Formula, System, Method, Bader charge of the reacting Ga atom at the transition state [e], Bader charge of the reacting H atom at the transition state [e]
"GaN (11-20) surface, otherwise clean", "reaction NH2* → NH* + H* (decomposition of an adsorbed fragment; the group's H moves to a surface N atom that is three or more bonds from its site, and its N atom bonds to a surface Ga atom that is two bonds from its site) at two bonded surface atoms (Ga-NH2 and N-H), 1.14 nm² cell", r²SCAN+rVV10, 1.60, 0.50